Calculated properties

At the PBEsol + harmonic transition-state theory on rescaled r2SCAN geometries and vibrations level, a single S atom inserted into amorphous TiN (neglecting quantum-mechanical tunneling, mean for the set of cells) (remark: not checked against measurements; a site's energy may be too low, if the glass itself settled; a most stable site has a host atom moved to another place, and a lower one may have been missed; an unconverged hop may be higher; one hop may have a higher saddle; mostly host atoms move at a saddle, so the prefactor is poor; for H in metallic glasses such barriers are mostly above the measured ones; a learned potential made the glass; may be off by several orders of magnitude) shows a log₁₀(D/m² s⁻¹) at 25 °C of -89.1, a log₁₀(D/m² s⁻¹) at 100 °C of -72.6 and a log₁₀(D/m² s⁻¹) at 400 °C of -43.4.
At the PBEsol level, polar Pca2₁ ZrO₂ containing Ca on 6.25% of cation sites together with compensating O-site vacancies on 3.12% of O sites (εxx = εyy = 0% referred to the polar phase's (001) plane, this phase's own lowest-energy orientation, one SQS realization, Zr₃₀Ca₂O₆₂) (remark: not checked against measurements; the best-oriented polar phase is strongly distorted) shows a calculated band gap Eg (counting any defect levels) of 3.72 eV.
According to r2SCAN+rVV10, the reaction O-H* + Si2Cl6 → O-Si(SiCl3)Cl2* + HCl (first ligand exchange; SiCl3 = trichlorosilyl) on β-Si₃N₄(0001) terminated with 6.0 OH and 6.0 NH groups per nm² (simulation cell of area 1.50 nm²) (remark: one edge is a state of the slab's back) has an energy of the slab's highest occupied state with respect to vacuum prior to reaction of -6.62 eV, a position of the initial slab's lowest empty electronic state relative to E_vac of -2.00 eV, a slab HOMO energy vs. vacuum after reaction (any gas-phase product removed) of -6.49 eV and a slab LUMO energy relative to vacuum after the reaction step (any gaseous product removed) of -1.89 eV.
According to HSE06, a silver atom occupying a gallium lattice site in GaN (charge +1, spin 3/2, about C3v symmetry, nucleus: Ga with 4 N at 1.94 to 1.95 Å, 3.23 Å from the atom with the most spin, mean of 3 alike) (remark: the isotropic part lacks core polarization) has an isotropic hf interaction constant a of ⁶⁹Ga of -22.3 MHz and a b(⁶⁹Ga) (axial hf term, A∥ = a + 2b) of 0.64 MHz.